{"formula": "Be2Cu5Mn", "sg": "P4/mmm", "xc": "r2SCAN", "total magnetic moment per atom [μB/atom]": 0.00}